Simulation summary

diamond cubic Si in Fd-3m, Au on Si's site next to In on Si's site, charge -1, spin 1/2, about Cs symmetry, nucleus: Si with 3 Si at 2.33 to 2.36 Å and 1 In at 2.54 Å, 4.57 Å from the atom with the most spin, mean of 2 alike by HSE (remark: the isotropic part lacks core polarization) -> smallest-magnitude principal value of the ²⁹Si hyperfine tensor -7.46 MHz, intermediate-magnitude principal value of the ²⁹Si hyperfine tensor -7.49 MHz, largest-magnitude principal value of the ²⁹Si hyperfine tensor -18.8 MHz
a-InGaZnO (In:Ga:Zn = 1:2:1), O atom (bonded to 1 In and 2 Ga; 2.59 Å from the defect) at interstitial H (charge -1; as a hydroxyl; nearest metals Ga at 2.5 Å, Ga at 2.5 Å, Ga at 2.8 Å, In at 2.8 Å and In at 3.0 Å) by r²SCAN (remark: not checked against measurements; a learned potential made the glass; it may ionize in a larger cell; metals trap two of the electrons, and in HSE06 such forms are almost never as stable as charge +1; includes a lasting rearrangement of the glass; without the cell's charged background, about 0.2 eV higher per unit of positive charge; with the core hole its sign may differ) -> initial-state O 1s binding energy relative to the average for oxygen in the defect-free film 0.24 eV, ΔEB(O 1s, initial state) with respect to the same site in the defect-free cell 0.18 eV
hydrogen-passivated Si0.5Ge0.5(100)-2×1 surface with a single H bonded to every dimer atom, etch step (*Ge)2(*SiH)Ge• + NF3(g) → (*Ge)2(*SiH)GeF + NF2(g) (the dangling bond taking F from NF3), periodic slab with a lateral area of 1.22 nm² by rev-vdW-DF2//r2SCAN+rVV10 (remark: r2SCAN+rVV10 missed its lab check on barriers; one random arrangement of the alloy; semilocal DFT tends to lower or remove radicals' barriers) -> E_act (adsorbed reactants → TS) 0.06 eV, transition-state energy relative to the separated reactants -0.10 eV, reverse barrier height measured from the adsorbed product state 2.13 eV, overall energy barrier (largest increase from any state to a subsequent one, including desorption) 0.16 eV
H interstitial in amorphous In-Al-Zn-O (In:Al:Zn = 3:1:2), realization no. 4 of the 154-atom cell, electron chemical potential at the CBM, atomic reference ½H2 by HISS (remark: a learned potential made the glass; the activation energy is too high, to judge by measurements on In-Ga-Zn oxides) -> E_f + Em (lowest formation energy, long-range migration barrier), q = +1 0.53 eV
MoO2Cl2 adsorbed on Si-terminated Mo3Si(110) with 17.7 × 10¹⁴ atoms/cm² of predeposited Si, simulation cell of 1.35 nm² in the surface plane by optB88-vdW//rev-vdW-DF2 (remark: the same calculation in rev-vdW-DF2 missed its lab check on clean surfaces; the surface itself rearranges; the layer rearranges into a higher form than its reference, and a lower one may exist; an adsorbed state may be short-lived; the search may have missed a lower arrangement of the layer) -> surface binding energy of the adsorbate, Eb (negative if bound) -2.50 eV
a-InGaZnO (In:Ga:Zn = 2:3:1), O atom (neighbours Ga at 1.87 Å (which has 4 O), Ga at 1.87 Å (4 O), Ga at 1.92 Å (4 O)), quenched structure 8, no defects by r2SCAN ΔSCF (remark: not checked against measurements; a learned potential made the glass) -> ΔBE(O 1s) relative to the O mean in the defect-free film 0.67 eV
bond scission of adsorbed SiCl3CH3 that gives CH3* and SiCl3* on the Si-terminated (110) surface of Mo5Si3 by r2SCAN+rVV10//rev-vdW-DF2 (remark: the same calculation in rev-vdW-DF2 missed its lab check; a lower path, on which other bonds change too, may exist; only an estimate, as no saddle converged) -> activation barrier relative to the adsorbed reactant 1.48 eV, apparent activation energy relative to the gas-phase reactant 1.03 eV
reaction MoH* + H* → Mo* + H2* on Mo/Si-terminated tetragonal MoSi2(110) by rev-vdW-DF2 -> d(Mo–H) at the transition state for the bond being cleaved 2.15 Å, d(H–H) at the saddle point for the bond being formed 1.26 Å, imaginary frequency of the transition state (magnitude, rigid slab) 752 1/cm, net Bader charge of the adsorbate at the transition state -0.43 e, ZPE(TS) − ZPE(reactant state) -0.02 eV